Simulation summary

Q: What does DFT (PBEsol) give for Ga2AlPN2 [Imm2]?
A: The energy of formation is -0.5 eV per atom.

Task: estimate the DFT (PBEsol) result for O4 Ru1 Ta1 [Cmmm] (remark: doubtful).
Answer: energy of formation -1.9 eV per atom